We ran ωB97M-V//ωB97X-D3(BJ) on the gas-phase dissociation ZnCl2(NMe3) → ZnCl2 + NMe3 (remark: not checked against measurements) and found that its dissociation energy at 0 K is 1.06 eV.

When I atom loss from gaseous NOI to form NO is calculated with CCSD(T)//ωB97X-D3(BJ) (remark: not checked against measurements), the dissociation energy at 0 K is 0.60 eV.

We ran CCSD(T)//ωB97X-D3(BJ) on the gas-phase dissociation InHMe → InH + CH3 (remark: not checked against measurements) and found that its dissociation energy at 0 K is 1.06 eV.

When the gas-phase dissociation BMe2(SiCl3) → BMe(SiCl3) + CH3 is calculated with ωB97M-V//ωB97X-D3(BJ) (remark: not checked against measurements), the dissociation energy at 0 K is 4.42 eV.

We ran ωB97M-V//ωB97X-D3(BJ) on the gas-phase dissociation SbMe2(SMe) → SbMe(SMe) + CH3 (remark: not checked against measurements) and found that its dissociation energy at 0 K is 2.41 eV.

When the gas-phase dissociation BeI → Be + I is calculated with r2SCAN-D4//ωB97X-D3(BJ) (remark: not checked against measurements), the dissociation energy at 0 K is 2.73 eV.

We ran ωB97M-V//ωB97X-D3(BJ) on F atom loss from gaseous AsF2 to form AsF (remark: not checked against measurements) and found that its dissociation energy at 0 K is 4.58 eV.

We ran PBE0-D3(BJ)//ωB97X-D3(BJ) on the scission of a free Si2Cl6 molecule yielding two separate SiCl3 fragments (remark: not checked against measurements) and found that its dissociation energy at 0 K is 3.18 eV.

When Br atom loss from gaseous SbOBr2 to form SbOBr is calculated with B2GP-PLYP-D3(BJ)//ωB97X-D3(BJ) (remark: not checked against measurements), the dissociation energy at 0 K is 0.97 eV.

When the gas-phase dissociation SiHMe(OEt) → SiH(OEt) + CH3 is calculated with B2GP-PLYP-D3(BJ)//ωB97X-D3(BJ) (remark: not checked against measurements), the dissociation energy at 0 K is 2.23 eV.

When the gas-phase dissociation Ta(NEt)H3 → Ta(NEt)H2 + H is calculated with r2SCAN-D4//ωB97X-D3(BJ) (remark: not checked against measurements), the dissociation energy at 0 K is 3.33 eV.

We ran ωB97M-V//ωB97X-D3(BJ) on the gas-phase dissociation Mo(cod) → Mo + cod (cod: 1,5-cyclooctadiene) (remark: not checked against measurements) and found that its dissociation energy at 0 K is 1.56 eV.